crystal, case, method, remark, result
F-terminated α-cristobalite SiO2(101) (4.9 F nm⁻²), "etch step (*O)SiF3 + CHF3(g) → *OCHF2 + SiF4(g) (CHF3 breaking the last Si-O back bond; once the site has reacted with 2 HF), 1.63 nm² cell", HSE06-D3(BJ)//r2SCAN+rVV10, -, "calculated gap between the highest occupied and lowest unoccupied levels of the thin slab before reaction, including surface states 8.10 eV; E_HOMO (slab, before reaction, vs. vacuum) -10.12 eV; pre-reaction lowest unoccupied energy level of the slab with respect to vacuum -2.02 eV; calculated thin-slab band gap including surface states at the transition state 4.23 eV; calculated Eg (thin slab with surface states, after the step, any gaseous product desorbed) 8.13 eV; E_HOMO − E_vac of the slab (after the step, any gaseous product desorbed) -9.92 eV"
Si(111) with a monolayer of H (one on each outermost Si atom), "etch step (*Si)2Si(OH)2 + H2O(g) → (*Si)Si(OH)3 + *SiH (H2O breaking the Si-Si back bond; once the site has reacted with 1 H2O), 1.15 nm² cell", HSE06-D3(BJ)//r2SCAN+rVV10, "its k-points omit Γ, so the gap may be too wide", "calculated gap between the highest occupied and lowest unoccupied levels of the thin slab before reaction, including surface states 1.91 eV; E_HOMO (slab, before reaction, vs. vacuum) -5.24 eV; pre-reaction lowest unoccupied energy level of the slab with respect to vacuum -3.33 eV; calculated thin-slab band gap including surface states at the transition state 1.58 eV; calculated gap between the highest occupied and lowest unoccupied levels of the thin slab with adsorbed products, including surface states 1.93 eV"